Simulation summary

Formula, System, Method, Remark, Result
clean W(110) surface, "C atom (in CH3; bonded to 3 H, and to 3 W of the surface; one of 2 alike) of reacted InMe3 (split into CH3In (on W) and 2 × CH3 (on W)), adsorption density 0.88 nm⁻²", r2SCAN ΔSCF on r2SCAN+rVV10 geometries, not checked against measurements; other products may be lower, "chemical shift ΔE_b of the C 1s core level, vacuum-referenced by adding the adsorbate-free surface's work function, relative to C bound to 3 H and In in an isolated In(CH3)3 molecule 0.02 eV; initial-state part of the C 1s shift (relative to C bonded to 3 H and In in gaseous InMe3, after adding the adsorbate-free surface's work function) 2.78 eV; final-state (screening) part of the C 1s shift (relative to C bonded to 3 H and In in gaseous InMe3, after adding the adsorbate-free surface's work function) -2.76 eV"
H at an interstitial site in amorphous InGaZnO₄ formed by cooling at 3 K/ps, 168-atom model no. 6, HSE06 (relaxed in HSE06) + transition-state theory with r2SCAN prefactors, "a learned potential made the glass; the activation energy is too high, to judge by measurements", "Arrhenius E_a of defect diffusivity D, charge +1, 100–400 °C 1.55 eV; log D_0 (base 10, D_0 in cm²/s) from the Arrhenius relation D = D_0 exp(-E_a/kT), q = +1, 100 to 400 °C -0.6"